## pristine monoclinic HfO₂(-111), one impact of a neutral 50 eV Kr atom, incident along the normal, aimed at a point 0.1 Å from the highest Hf atom, on a line that passes 1.69 Å from O at the top and 0.10 Å from Hf 0.9 Å below the top, slab at 0 K, depths below the host's highest atom, negative above it
r2SCAN molecular dynamics results
remark: one trajectory, not a mean
projectile–nearest-atom separation at 1.2 fs: 4.00 Å
projectile–nearest-atom separation at 7.3 fs: 3.42 Å
projectile–nearest-atom separation at 13.3 fs: 2.87 Å
projectile–nearest-atom separation at 19.4 fs: 2.40 Å
projectile–nearest-atom separation at 25.7 fs: 1.93 Å
projectile–nearest-atom separation at 33.2 fs: 1.51 Å

## bare TiN(100), one impact of a neutral 50 eV Ar atom, incident at 55° from the normal, on a line that passes 1.89 Å from N at the top and 1.72 Å from Ti 0.2 Å below the top, slab at 0 K, depths below the host's highest atom, negative above it
r2SCAN molecular dynamics results
remark: one trajectory, not a mean
projectile–nearest-atom separation at 26.1 fs: 2.07 Å
projectile–nearest-atom separation at 30.5 fs: 2.01 Å
projectile–nearest-atom separation at 43 fs: 1.53 Å
projectile–nearest-atom separation at 60.7 fs: 2.04 Å
projectile–nearest-atom separation at 86.8 fs: 3.10 Å
projectile–nearest-atom separation at 106.1 fs: 4.21 Å